First-principles data

According to PBEsol on r2SCAN geometries, one impact of a neutral 25 eV Ar atom on initially bare Si(100), with buckled dimers (p(2×2)), after adding 13.5 F per nm² (incident along the normal, on a line that passes 0.72 Å from F 1.0 Å above the top and 1.81 Å from Si 0.2 Å below the top, slab at 0 K) (remark: not checked against measurements; one trajectory, not a mean) has a net energy change of the relaxed slab plus any departed species at rest, relative to the pristine slab and the free projectile of 2.48 eV.